DFT results

Q: What does band alignment in G0W0 (on r2SCAN's bands) give for the (001) surface of Ba2MgGe2O7 (P-421m) (remark: about 3.0 eV less on a face of like energy)?
A: The ΔEc relative to CdTe (G0W0, most stable surface) is 5.79 eV.